Calculated properties

Task: estimate the LAK result for La on Si's site in a stack of amorphous SiO2 between Ru(0001) electrodes with 1.1 more O per nm² (4.5 Å from the electrode's outer plane at interface 1, in the amorphous SiO2, at a site bonded to 4 O, 10.5×10¹³ per cm²) (remark: one site in one model; the defect moves or rebonds away from this site; includes another atom's leaving its site; includes a wider rearrangement of the stack; a lone defect's would differ; not checked against measurements).
Answer: formation energy at the electrode's Fermi level (against double hcp La and Si) -2.70 eV

Q: What does HSE06 give for the nitrogen interstitial in corundum (Al₂O₃) (in its lowest form at each charge) (remark: not checked against measurements)?
A: The relaxation volume (charge -1, Fermi level at the valence band top) is 9.7 Å³, the relaxation volume (charge -1, Fermi level at the conduction band bottom) is 1.5 Å³, the slope of the formation energy with tensile biaxial strain in the (001) plane (charge -1, Fermi level at the valence band top) is -334 meV/%, the slope of the formation energy with tensile strain under uniaxial stress along [100] (charge -1, Fermi level at the valence band top, minimum over orientations) is -167 meV/% and the slope of the formation energy with tensile strain under uniaxial stress along [100] (charge -1, Fermi level at the valence band top, maximum over orientations) is -77 meV/%.